First-principles data

Q: What does HSE06 give for Zn4Ni2ScY5 (C2/m, no. 12) (+2% isotropic strain within the (001) plane)?
A: The density of states within about 0.4 eV of the Fermi level is 0.533 states/eV per atom, the energy relative to the unstrained cell is 6.532 meV/atom and the mean in-plane stress, positive in tension is 2.477 GPa.

Q: What does rev-vdW-DF2 give for Ti2ZrHfTe8 (P2/m, no. 10) (ε = -2.25% along [100], all other strain components zero)?
A: The density of states within about 0.4 eV of the Fermi level is 0.440 states/eV per atom, the energy relative to the unstrained cell is 4.043 meV/atom and the uniaxial stress, positive in tension is -2.030 GPa.